Computed values

Compound; Space group; Case; measured; Theory; Remark; Ionization energy [eV]
indium monoantimonide-I (110); -; 4.6 Å slab; ionisation energy 4.77 eV (single crystal, (110) face, photoelectric threshold); r2SCAN+rVV10; -; 5.0
ordered Sn0.5Ge0.5S0.5Se0.5 (110); Pmc2_1, #26; 14.6 Å slab; -; GGA-PBE; -; 4.7
BiSbTe3; R3m, #160; 2D sheet, 1-layer; -; r2SCAN+rVV10; doubtful; 5.3
low cristobalite (silicon(IV) oxide); -; (100) surface, 7.6 Å slab; SiO2 (amorphous): ionisation energy 9.4 eV; r2SCAN+D3(BJ); -; 8.5
GeSiO4; P21; (001) surface, 21.1 Å film; -; RPBE; -; 7.9
wurtzite GaP; P63mc; (10-10) surface, 13.2 Å film; GaP (F-43m): ionisation energy 6 eV (approximate); LDA; -; 5.3
gamma-copper monobromide (110); -; 15.8 Å slab; -; r²SCAN; doubtful: the cells may differ in a second way, such as a distortion that only some of them made, so their differences needn't come from the stated change; 5.2
SnGeSi (010); Cm, #8; slab thickness 6.3 Å, H-passivated; -; GGA-PBE; -; 4.8
MgBe2As2; P-3m1; (11-20) surface, 3.8 Å film; -; LAK; -; 5.5
Ga6P3Sb2As (100); C2, #5; 18.4 Å slab; -; HSE06@PBE; -; 5.2
Sr3As4 (010); Fdd2, #43; 8.9 Å slab; -; r²SCAN; -; 3.4
HfZrO4; Pmmn; (010) surface, 3.6 Å film; -; HSE06@PBE; -; 7.4
K4ZnP2 (11-20); R-3m, #166; 8.5 Å slab; -; LDA; -; 3.0
Pb3SSeTe (11-20); P3m1, #156; 4.4 Å slab; -; HSE06; -; 5.3
Ga2NP (11-20); P3m1, #156; 3.5 Å slab; -; GGA-PBE; -; 5.5
ordered Sc0.5Al0.5N (11-20); R-3m, #166; 6.0 Å slab; -; GGA-PBEsol; -; 4.0
ordered Hg0.5Cd0.5Se0.5Te0.5 (11-20); R3m, #160; 6.8 Å slab; -; PBE+D3; -; 5.2
ilmenite-type lithium metaniobate (10-11); -; 17.3 Å slab; -; GGA-PBE; -; 7.4
SnPtS2Se2; C2/m, #12; 2D sheet, 1-layer; -; PBE+D3(BJ); -; 5.4
ordered W0.5Mo0.5S2; Pmma, #51; 2D sheet, 3-layer slab; -; PBE+D3(BJ); -; 5.2
AgBiPI (11-20); R3m, #160; 8.1 Å slab; -; r²SCAN; -; 5.1
AlBNP (010); Cm, #8; 6.1 Å slab; -; LDA; -; 5.1
ordered MgS0.5Se0.5 (110); P4/mmm, #123; 8.0 Å slab; -; GGA-PBEsol; -; 5.5
PbSnSSe; P3m1; (11-20) surface, 8.2 Å film; -; GGA-PBEsol; -; 4.5
tetragonal scheelite bismuth vanadium tetraoxide (001); -; 8.7 Å slab; -; LDA+U; -; 7.2
MgZnO2; P3m1; (11-20) surface, 6.5 Å film; -; LDA; -; 6.2
ordered Mg0.5Zn0.5Se (11-20); P3m1, #156; 6.1 Å slab; -; PBE+D4; -; 6.0
ordered Si0.5Sn0.5 (010); Cm, #8; slab thickness 8.4 Å, H-passivated; -; AM05; -; 4.4
In2Al2N3P (010); Cm, #8; 8.8 Å slab; -; r²SCAN; -; 5.5
GeSi3; Pmn21; (100) surface, 3.9 Å film, hydrogen-capped; -; SCAN; -; 5.8
In2Ga2Te3Se; -; sheet; -; r²SCAN; doubtful; 5.5
In3TeSeS; Cm, #8; 2D sheet, 1-layer; -; r2SCAN+D4; -; 6.1